## O vacancy with added NH near the a-Al$_{2}$O$_{3}$/a-SiO$_{2}$ interface, within non-crystalline Al$_{2}$O$_{3}$, 1.2 Å from interface no. 1
HISS results
remark: one site in one model; shallow levels aren't counted; the passivant doesn't stay bonded at the defect; the defect moves or rebonds away from this site; a more oxidized form may be more stable; a charge that is stable in HSE06 wasn't tried in r2SCAN
energetically favored charge state with the Fermi level at the top of the valence band of amorphous Al$_{2}$O$_{3}$: 6 e
equilibrium charge state at E$_{F}$ = E$_{C}$ in a-Al$_{2}$O$_{3}$: 0.00 e